Calculated properties

* monoclinic HfO2, C at the O position paired with Sn at the Hf position (CO–SnHf), charge +1, spin 1/2, on the O site with 3 Hf at a mean 2.08 Å, about C1 symmetry, nucleus: Hf with 7 O at 2.04 to 2.25 Å, 3.07 Å from the atom with the most spin: hybrid DFT (HSE06) (remark: this charge is never the stable one) net spin on the atom (in its Voronoi cell) 0.007 electrons, net s spin on the atom (in its PAW sphere) 0.001 electrons, net p spin on the atom (in its PAW sphere) 0.001 electrons, net d spin on the atom (in its PAW sphere) 0.006 electrons
* 4H-CSi, vanadium at the Si position paired with a Si vacancy, 4H polytype, charge -2, spin 1/2, on the hexagonal site of Si and the quasi-cubic site of Si, about C1 symmetry, nucleus: Si with 4 C at 1.83 to 1.91 Å, 1.83 Å from the atom with the most spin, the higher in isotropic coupling's size of 2 such: PBEsol on HSE06 geometries (remark: the ground state is unsure) net spin on the atom (in its Voronoi cell) 0.013 electrons